Calculated properties

compound  system  method  remark  ΔBE(Hf 4f7/2) vs. the substrate peak [eV]
clean m-HfO<sub>2</sub>(-111)  Hf atom (in Cl2Hf; bonded to 2 Cl, and to 3 O of the surface) of the adsorbed product of the step HfCl3* → HfCl2* + Cl* (earlier: HfCl4 dissociates at its bond to Cl), θ = 0.76 nm⁻²  PBEsol ΔSCF on r²SCAN+rVV10 geometries  its lab check passed, but had no case like this; the product may have lower forms; less sure for a transition metal in a compound  0.11